r²SCAN+rVV10//rev-vdW-DF2 gives the WOCl4* → WOCl3* + Cl* step on Si-terminated t-WSi2(112) at a CH3 precoverage of 4.8 nm⁻² (1.24 nm² surface supercell) (remark: the same calculation in rev-vdW-DF2 missed its lab check on clean surfaces' barriers; includes a transfer of charge that depends on the cell, and is probably overstated; the surface itself rearranges; the layer rearranges into a higher form than its reference, and a lower one may exist; DFT didn't follow the whole path) an intrinsic activation energy of the surface step, from the adsorbed reactant of 1.27 eV. optB88-vdW//rev-vdW-DF2 gives decomposition of surface-bound Ir(CH3C(O)CHC(CH2)O) to adsorbed Ir and adsorbed CH3C(O)CHC(CH2)O on iridium (100) (remark: the same calculation in rev-vdW-DF2 missed its lab check; the barrier may be too low, as DFT didn't follow the whole path) an intrinsic activation energy of the surface step, from the adsorbed reactant of 0.69 eV. RPBE//rev-vdW-DF2 gives the MoOCl4* → MoCl4* + O* step on Si-terminated t-MoSi2(112) at a N(CH3)2 precoverage of 3.2 nm⁻² (1.24 nm² surface supercell) (remark: only an estimate, as no saddle converged) an intrinsic activation energy of the surface step, from the adsorbed reactant of 0.47 eV and an apparent activation energy relative to the gas-phase reactant of 0.18 eV. r²SCAN+rVV10//rev-vdW-DF2 predicts that the dissociation of adsorbed CH3CHCH into adsorbed CH3CCH and H on the Al/Ru-terminated RuAl(110) surface (remark: the same calculation in rev-vdW-DF2 missed its lab check; the saddle is mainly another motion than the bond's breaking; the slab's lower magnetic state isn't used) has an intrinsic activation energy of the surface step, from the adsorbed reactant of 0.34 eV.